Calculated properties

1. NbTa₁₅ (Cmmm): r²SCAN Fermi-level DOS projected onto Ta 5d orbitals (per eV per Ta atom) 1.08, Fermi-level DOS projected onto Nb 4d orbitals (per eV per Nb atom) 1.01
2. AuRuY₂ (P4/mmm): r²SCAN Fermi-level DOS projected onto Y 4d orbitals (per eV per Y atom) 0.45, Fermi-level DOS projected onto Ru 4d orbitals (per eV per Ru atom) 0.52, Fermi-level DOS projected onto Au 5d orbitals (per eV per Au atom) 0.098